Computed values

Formula & Symmetry & System & Theory & Remark & Result \\
\hline
SrLaPSe & R3m & +0.8% biaxial strain in the (0001) plane & r²SCAN & without LO-TO splitting & highest phonon wavenumber at q = 0 (without LO–TO splitting) 240 cm⁻¹ \\
C3Ca3Se & P-6m2 & - & SG4 & - & K_0 63 GPa \\
Bi2CaHfO6 & R3 & -1.2% biaxial strain in the (0001) plane & MN15 & - & theoretical band gap 5.91 eV \\
Ta2V2AlSn & C2/m & - & HSE & - & D(E) averaged from about 0.4 eV below to about 0.4 eV above E_F 0.505 states/eV per atom; largest normal-mode wavenumber at the simulation cell's Brillouin-zone center 491.6 cm⁻¹; mixing energy relative to TaVSn and TaVAl in the Imma structure -19.80 meV/atom \\
MgNiO2 & I41/amd & +1% biaxial strain in the (001) plane & r²SCAN & not the ground state & magnetization M 0.50 μB/atom \\
Ag2CuSn & P4/mmm & - & GGA-PBEsol & - & (ρλ)_avg over directions 8.930 10⁻¹⁶ Ω m²; product of resistivity and electron mean free path in the ab plane 8.877 10⁻¹⁶ Ω m²; ρ_0λ along c 9.037 10⁻¹⁶ Ω m²; Voigt-Reuss-Hill Poisson ratio ν_VRH 0.377; polycrystalline P-wave velocity 3.876 km s⁻¹; polycrystalline shear wave velocity 1.722 km s⁻¹ \\
AuGa6La & P4/mmm & at 20 GPa & HSE & - & lowest ω_opt(Γ) (< 0 if imaginary) 35.87 cm⁻¹ \\
AlAsO6Sr2 & Fm-3m & - & r²SCAN+D3(BJ)-ATM & - & static relative permittivity 16.6 \\
AlCuZn2 & Pmmn & - & SG4 & - & atomic volume 13.7 Å^3/atom \\
MoO6TaV2 & R3 & at 5 GPa & r²SCAN+rVV10 & doubtful & magnetization M 0.30 μB/atom \\
N2S6V & R3 & - & HSE06+D3(BJ) & - & atomic volume 16.3 Å^3/atom \\
Ge2S2SnTe & P3m1 & - & GGA-PBEsol & doubtful: it relaxed to a cell whose proportions differ from the given one's by over 8% & conduction-band effective mass 0.10 mₑ \\
TaW & Cmm2 & - & r²SCAN & - & D(E) averaged from about 0.2 eV below to about 0.2 eV above E_F 0.721 states/eV per atom; free-carrier plasma energy averaged over all directions 6.992 eV; (ρλ)_avg over directions 7.415 10⁻¹⁶ Ω m² \\
Ca2CdCuGa6 & C222 & - & rev-vdW-DF2 & - & D(E) averaged from about 0.4 eV below to about 0.4 eV above E_F 0.287 states/eV per atom \\
Mo2Te8TiW & Pmm2 & - & r²SCAN+rVV10 & - & E_form -0.32 eV per atom \\
SSe7WZr3 & Pm & - & LDA & doubtful: it includes the strain energy of another functional's geometry & E_form -1.02 eV per atom \\